Simulation summary

At the HSE06-D3(BJ)//r2SCAN+rVV10 level, the reaction Ga (second layer) + Ge (top layer) → Ga (top layer) + Ge (second layer) (direct exchange between the top two layers; the two bonded atoms swap places directly, with no adatom or vacancy to help) on bare germanium (001) wafer surface, 2×1 reconstructed (periodic surface cell, 2.56 nm²) (remark: not checked against measurements) shows a reaction energy of -0.24 eV and a ΔEr to the product at the lowest-energy site found of -0.43 eV.
According to B2GP-PLYP-D3(BJ)//ωB97X-D3(BJ), the gas-phase dissociative electron attachment e⁻ + [Cu(iPr-amd)]2 → Cu(iPr-amd)⁻ (rearranged) + Cu(iPr-amd) (iPr-amd: N,N'-diisopropylacetamidinato) (remark: not checked against measurements) has a thermodynamic threshold energy at 0 K of 3.68 eV.
At the r2SCAN+rVV10 level, hexafluoroacetylacetone (enol) adsorbed on bare amorphous InGaZnO4 (coverage 0.86 per nm², intact) (remark: one small patch, and a learned potential made the glass; at best metastable, as a reacted form is lower in r2SCAN+rVV10; a bond of the surface opens) shows an E_def(surface) of 3.21 eV, an adsorbate preparation energy of 2.83 eV, an interaction energy of the strained adsorbate and surface in the distortion/interaction analysis of -8.28 eV and a nonlocal correlation contribution to the adsorption energy (dispersion) of -0.48 eV.
At the r2SCAN+rVV10 level, ZrO2 in the polar orthorhombic Pca2_1 structure with La replacing 3.12% and Y replacing 3.12% of the cations, charge-balanced by vacancies on 1.56% of the O sites (unstressed, one Zr30LaYO63 special quasi-random structure, single-domain, long axis labelled 1, positive 3 along the polarization relative to the fluorite parent phase) (remark: not checked against measurements) shows a C44 of 83 GPa, a C55 of 81 GPa and a C66 of 112 GPa.
According to PBE0-D3(BJ), gaseous BCl2(NHtBu) has a B-Cl bond length (central atom to ligand) of 1.772 Å, a B-N bond length (central atom to ligand) of 1.384 Å, an IAO partial charge of the central B atom of 0.23 e and an atoms-in-molecules (AIM) charge of the central B atom of 2.13 e.
At the rev-vdW-DF2//r2SCAN+rVV10 level, the removal of one surface atom as IrF(g) on F-adsorbed Ir(111) (θ = 15.7 F/nm², initially adsorbate-free surface) (0.76 nm^2 surface supercell) (remark: not checked against measurements; an upper bound) shows a removal energy of the most easily removed site found, with surface species providing any ligands of 7.27 eV.
According to r2SCAN+rVV10, rock salt-type Ga0.75Sc0.25N:La (2.08% of cations) (stress-free, Ga35Sc12LaN48 SQS supercell, one configuration) has an effective coordination number of N of 5.8 and an average bond length of N of 2.145 Å.
At the rev-vdW-DF2 on r2SCAN+rVV10 geometries level, the reaction Al-O + HBr → Al-Br + H-O of one molecule with one Al-O bond in amorphous Al2O3 (at one 1.74 Å bond picked as typical, with the attacked Al bonded to 4 O, and the leaving O to 3 Al at angles of 114° and 116° to the bond) (remark: the same calculation in r2SCAN+rVV10 missed its lab check on reaction energies; a learned potential made the glass; other bonds change too; the search is unsure in glasses with a metal; the attacked bond doesn't fully break) shows a ΔEr with respect to the isolated gas molecule and the empty glass host (exothermic if < 0) of 1.42 eV.
According to LAK on r2SCAN geometries, an O atom (bonded to 3 In; 3.12 Å from the defect) at interstitial H (charge -1; as a hydroxyl; nearest metals Zn at 2.5 Å, In at 2.6 Å, In at 2.8 Å, In at 2.9 Å and In at 2.9 Å) in non-crystalline In-Zn oxide of metal composition In:Zn = 5:1 (remark: such values missed their lab check; a learned potential made the glass; it may ionize in a larger cell; metals trap two of the electrons, and in HSE06 such forms are almost never as stable as charge +1; includes a lasting rearrangement of the glass) has a ¹⁷O quadrupole coupling constant (C_Q) of 4.22 MHz.
According to RPBE//r2SCAN+rVV10, an inhibitor layer of benzenethiol (bound by PhSH → C6H5S* + ½ H2) on bare TiN(100) surface (simulation cell cross-section 1.78 nm²) (remark: r2SCAN+rVV10 missed its lab check on layers' densities and losses) has a ΔE_rxn per added molecule, 0 → 0.6 nm⁻² of -0.44 eV, a ΔE_rxn per added molecule, 0.6 → 1.1 nm⁻² of -0.33 eV, a ΔE_rxn per added molecule, 1.1 → 1.7 nm⁻² of -0.33 eV, a ΔE_rxn per added molecule, 1.7 → 2.2 nm⁻² of -0.37 eV, a ΔE_rxn per added molecule, 2.2 → 2.8 nm⁻² of 0.25 eV and a ΔE_rxn per added molecule, 2.8 → 3.4 nm⁻² of -0.15 eV.
At the optB86b-vdW on r2SCAN geometries level, Ta diffusion via vacancies in Al2Cu (I4/mcm, No. 140) (substituting for Al, as a complex with a vacant Al site) (remark: not checked against measurements) shows a vacancy–solute binding energy, positive for attraction of 0.62 eV.
At the transition-state theory on r2SCAN+rVV10 level, the reaction O-H* + SiCl4 → O-SiCl3* + HCl (first ligand exchange) on amorphous SiO2 surface with an OH density of 4.1 nm⁻² (periodic surface cell, 1.45 nm²) (remark: this method missed its lab check on barriers; one patch of a glass that a learned potential made) shows a decadic logarithm of the rate per available site in 1/s, from the gas phase over the barrier, at 1 Torr and 100 °C of -7.1, a decadic logarithm of the rate per available site in 1/s, from the gas phase over the barrier, at 1 Torr and 200 °C of -5.6, a decadic logarithm of the rate per available site in 1/s, from the gas phase over the barrier, at 1 Torr and 300 °C of -4.5, a decadic logarithm of the rate per available site in 1/s, from the gas phase over the barrier, at 1 Torr and 400 °C of -3.8, a log10 of the rate constant in s⁻¹ from the adsorbed state at 100 °C of -3.6 and a log10 of the rate constant in s⁻¹ from the adsorbed state at 200 °C of -0.5.
According to r2SCAN-D4//ωB97X-D3(BJ), the gas-phase abstraction IrCl3 + H → IrCl2 + HCl (remark: the same calculation in ωB97M-V missed its lab check on transition metals' reaction enthalpies; strong spin-orbit coupling is left out) has an enthalpy change of the reaction at 298 K of -167.2 kJ mol⁻¹.
According to rev-vdW-DF2, CH3CH2CH2CH3 adsorbed on Ru/Si-terminated CsCl-type RuSi(110) (remark: this method missed its lab check on binding energies) has a harmonic-oscillator adsorption free energy at 10 Pa, 200 °C of 0.67 eV, a harmonic-oscillator adsorption free energy at 10 Pa, 300 °C of 0.91 eV and a harmonic-oscillator adsorption free energy at 10 Pa, 400 °C of 1.14 eV.
At the B2GP-PLYP-D3(BJ)//ωB97X-D3(BJ) level, gaseous GaMe2(NEtMe) (name: (ethylmethylamido)dimethylgallium) (remark: not checked against measurements) shows an adiabatic ionisation potential (AIP) of 7.34 eV.
According to scalar-relativistic r2SCAN, a free pair of neutral tungsten and thallium atoms (state: lowest found, energy reference: free atoms) (remark: not checked against measurements) has a two-body interaction energy at 0.45 Å separation of 7882.5 eV, a two-body interaction energy at 0.5 Å separation of 5494.6 eV, a two-body interaction energy at 0.6 Å separation of 2822.4 eV, a two-body interaction energy at 0.7 Å separation of 1567.4 eV, a two-body interaction energy at 0.8 Å separation of 909.9 eV and a two-body interaction energy at 0.9 Å separation of 546.9 eV.
According to r2SCAN, an O atom (bonded to 3 In; 3.54 Å from the defect) at an O vacancy (charge +2; the missing O was bonded to 2 In and 1 Ga; nearest metals In at 2.1 Å, In at 2.2 Å, Ga at 2.2 Å, In at 3.2 Å and In at 3.9 Å) in amorphous indium gallium zinc oxide with an atomic ratio of In:Ga:Zn = 4:1:1 (remark: such values missed their lab check; a learned potential made the glass) has a ¹⁷O quadrupole coupling constant (C_Q) of 4.55 MHz and an asymmetry parameter of the nuclear quadrupole interaction of 0.17.
According to ωB97M-V/C-PCM//B3LYP-D4, the aqueous oxidation of the Si-Si bond of Si(OSiH3)3-SiH3 (a cluster model of silicon under its native oxide) by HO2⁻ (3 further explicit waters, etchant at 1 mol/L, multistep oxidation) (remark: this method missed its lab check; the change with temperature is unreliable; rough, as its top isn't a saddle) has a log10 k (Eyring, per bond, k in s⁻¹, 80 °C, 1 M etchant) of 5.7.
At the harmonic transition-state theory on optB88-vdW//rev-vdW-DF2 level, the conversion of one adsorbed N2H4 to 2 adsorbed NH2 species on the rhodium (111) surface precovered by NH at an areal density of 4.0 per nm² (cell cross-section 1.01 nm^2) (remark: the same calculation in rev-vdW-DF2 missed its lab check on clean surfaces' barriers; any barrier to entering the layer is left out) shows a log10 of the reactive sticking coefficient at 300 °C, neglecting site blocking by the layer of 0.0.
At the r2SCAN level, Al diffusion via vacancies in Hf (P63/mmc, No. 194) (substituting for Hf, as a complex with a vacant Hf site) shows a magnetic moment of Al at the transition state of 0.0 Bohr magnetons, a relaxation volume at the saddle point of -10.7 Å3 and a d_min(Al-Hf) at the TS of 2.76 Å.
At the r2SCAN level, an O atom (bonded to 3 In; 3.83 Å from the defect) at interstitial H (charge -1; as H on metal; nearest metals In at 1.8 Å, In at 2.0 Å, Ga at 2.4 Å, In at 2.9 Å and In at 3.5 Å) in non-crystalline In-Ga oxide of metal composition In:Ga = 3:1 (remark: not checked against measurements; a learned potential made the glass; usually not the lowest form at this charge; includes a lasting rearrangement of the glass; without the cell's charged background, about 0.2 eV higher per unit of positive charge; with the core hole its sign may differ) shows an initial-state chemical shift of the O 1s binding energy from its mean in the defect-free film of -0.53 eV and an initial-state O 1s core-level shift (CLS) from the same atom's binding energy in the pristine structure of 0.13 eV.
At the ωB97M-V/SMD//B3LYP-D4 level, the third transition state in the aqueous cleavage of the Hf-O bond of Hf(OH)3-OHf(OH)3 (a cluster model of HfO2) by HF2⁻ (no further explicit waters, etchant at 1 mol/L, a path on which the metal first binds the new group; at this point: H transfer) shows a Hf-O WBO (bond to leaving group) of 0.67, an intrinsic atomic orbital (IAO) charge on the Hf center of 1.93 e and an IAO-derived partial atomic charge on the O being displaced of -0.88 e.
According to r2SCAN+rVV10, one N atom on free-standing pristine monolayer 1H-WS2 (remark: r2SCAN+rVV10 missed the one such barrier measured; bonds of the sheet break open; a trap on the path costs more to leave; the atom probably desorbs more easily than it passes) has a barrier to cross the sheet from the site where it first adsorbs of 1.43 eV.
According to rev-vdW-DF2//r2SCAN+rVV10, the etch step H(g) → H (on its neighbour Ge), with the surface's Si-Ge parted (the first reaction of H• near the Si-Ge back bond of (*Ge)2(*SiH)SiH; Ge in place of two of the site's Si neighbours) on Si(100)-(2×1), with one H on each dimer atom (1.18 nm² cell) (remark: not checked against measurements) has a reaction energy relative to the separated reactants of -0.99 eV.